Co2PtSb6 (space group P-31m) | r²SCAN | electrons per atom (filled shells, Co 3d): 8.1 | band centre from the Fermi level (filled shells, Co 3d): -1.57 eV | electrons per atom (filled shells, Pt 5d): 9.0 | band centre from the Fermi level (filled shells, Pt 5d): -3.79 eV | electrons per atom (filled shells, Sb 5s): 1.7 | band centre from the Fermi level (filled shells, Sb 5s): -9.21 eV
EuAl2Ge2 (space group P-3m1) | r²SCAN | electrons per atom (filled shells, Ge 4s): 1.2 | band centre from the Fermi level (filled shells, Ge 4s): -8.94 eV | electrons per atom (filled shells, Ge 4p): 3.1 | band centre from the Fermi level (filled shells, Ge 4p): -2.98 eV
V3Ir4Zn (space group P4/mmm) | r²SCAN | electrons per atom (filled shells, V 3d): 3.8 | band centre from the Fermi level (filled shells, V 3d): -2.43 eV | electrons per atom (filled shells, Ir 5d): 8.0 | band centre from the Fermi level (filled shells, Ir 5d): -3.42 eV | electrons per atom (filled shells, Zn 3d): 10 | band centre from the Fermi level (filled shells, Zn 3d): -7.28 eV
ZrRhCuGa (space group F-43m) | r²SCAN | electrons per atom (filled shells, Ga 4s): 1.2 | band centre from the Fermi level (filled shells, Ga 4s): -7.17 eV | electrons per atom (filled shells, Ga 4p): 2.6 | band centre from the Fermi level (filled shells, Ga 4p): -3.20 eV
Pu(IO3)4 (space group P42/n) | r2SCAN+rVV10 | electrons per atom (filled shells, O 2p): 4.8 | band centre from the valence band top (filled shells, O 2p): -2.82 eV
CrCo2Pd6 (space group Fmmm) | r²SCAN | electrons per atom (filled shells, Cr 3d): 4.9 | band centre from the Fermi level (filled shells, Cr 3d): -2.14 eV | electrons per atom (filled shells, Co 3d): 7.6 | band centre from the Fermi level (filled shells, Co 3d): -2.77 eV | electrons per atom (filled shells, Pd 4d): 9.3 | band centre from the Fermi level (filled shells, Pd 4d): -2.97 eV
Ag2Al3 (space group R-3m) | r²SCAN | electrons per atom (filled shells, Ag 4d): 9.8 | band centre from the Fermi level (filled shells, Ag 4d): -5.85 eV | electrons per atom (filled shells, Al 3p): 2.3 | band centre from the Fermi level (filled shells, Al 3p): -4.24 eV
Mg3Cu2Ga3 (space group Cmcm) | r²SCAN | electrons per atom (filled shells, Cu 3d): 9.7 | band centre from the Fermi level (filled shells, Cu 3d): -3.68 eV | electrons per atom (filled shells, Ga 4s): 1.5 | band centre from the Fermi level (filled shells, Ga 4s): -6.48 eV | electrons per atom (filled shells, Ga 4p): 3.0 | band centre from the Fermi level (filled shells, Ga 4p): -2.99 eV